Simulation summary

PdBrF [P21]
functional: r2SCAN+rVV10
net moment: 0.00 μB per atom

Li2AgAs [P63mc]
functional: DFT-r2SCAN
volume: 16.6 Å³ per atom

CuCo6O7 [C2/m]
functional: r2SCAN+U
calculated least direct gap: 1.16 eV

Zr4TcB2As [I4/mcm]
functional: the RPA on formation and cohesion (on PBEsol's orbitals)
cohesive energy by the RPA: 6.46 eV per atom

KPrPdO3 [C2/m]
functional: DFT-r2SCAN
density: 5.86 g/cm³
energy above competing phases: -15 meV/atom

Cs3MnO2(SeO3) [P-1]
functional: r2SCAN+U
largest atomic moment: 3.07 μB
magnetisation: 0.00 T
lead of parallel spins over the best other order: -32 meV per magnetic atom

Ce(CO3)F [P-62m]
functional: DFT-r2SCAN
calculated band gap: 0.93 eV

La4Bi4O3S8F [I-42m]
functional: r2SCAN+rVV10
net moment: 0.00 μB per atom

In4P2S3 [Imm2]
functional: DFT-HSE06
calculated band gap: 1.73 eV

BiPd3O6 [Cmmm]
functional: r2SCAN+rVV10
energy of formation: -0.76 eV per atom

Zn(IO3)2 [P21]
functional: r2SCAN+D4
volume: 14.4 Å³ per atom

ZrMoSi [Pnma]
functional: DFT-r2SCAN
energy of formation: -0.76 eV per atom

Li3Ni8Si4O20 [P-1]
functional: r2SCAN+U
density: 4.82 g/cm³
energy above competing phases: 49 meV/atom
states at Fermi level: 0.19 per eV per atom

Lu2Au2Sn [P42/mnm]
functional: DFT-PBE
volume: 22.6 Å³ per atom

beta-pyrochlore CsOs2O6
functional: DFT-PBE
net moment: 0.00 μB per atom

CdAu2O4 [I41/a]
functional: r2SCAN+rVV10
net moment: 0.00 μB per atom

UHf2ZrN4 [R-3m]
functional: DFT-PBEsol
energy to lift an f electron into the empty bands, in the Hubbard-I limit: 3.4 eV

YBiO2I2 [P4mm]
functional: r2SCAN+rVV10
calculated band gap: 2.20 eV

Y2NbB4N [P63/mmc]
functional: DFT-r2SCAN
shear modulus: 181 GPa
Young's modulus: 421 GPa

tolovkite (IrSbS) [P213]
functional: G0W0@r2SCAN (with r2SCAN's spin-orbit coupling added)
calculated least direct gap by G0W0 with spin-orbit coupling: 2.06 eV
calculated excess of the least direct gap over the band gap by G0W0 with spin-orbit coupling: 0.15 eV

α-BiB3O6 [C2]
functional: rev-vdW-DF2
net moment: 0.00 μB per atom

TaWB4 [P-6m2]
functional: DFT-r2SCAN
net moment: 0.00 μB per atom

GaAlTe3 [C2/m]
functional: r2SCAN+rVV10
energy of formation: -0.37 eV per atom

In3AlH2Te4 [P2/m]
functional: DFT-r2SCAN
calculated band gap: 1.97 eV

Tl2Cu2SnSe4 [P42/mcm]
functional: r2SCAN+rVV10
volume: 24.7 Å³ per atom

Ba2LaI7 [R-3m]
functional: DFT-r2SCAN
volume: 75.2 Å³ per atom

TiSi2O6 [C2]
functional: r2SCANh
energy of formation: -3.10 eV per atom

CsCrTe2 [R-3m]
functional: r2SCAN+rVV10
largest atomic moment: 3.26 μB
magnetisation: 0.00 T
lead of parallel spins over the best other order: -1 meV per magnetic atom

HoOCl [P4/nmm]
functional: DFT-HSE06
remark: 4f levels left out
calculated band gap: 6.49 eV

Cs2BaCaSb2 [P-4m2]
functional: r2SCAN+rVV10
energy of formation: -0.96 eV per atom

TiBeAs [P4/nmm]
functional: DFT-r2SCAN
shear modulus: 40 GPa
Young's modulus: 109 GPa

NiAs-type VTe [P63/mmc]
functional: DFT-r2SCAN
density: 6.46 g/cm³
energy above competing phases: -72 meV/atom
cohesive energy: 4.11 eV/atom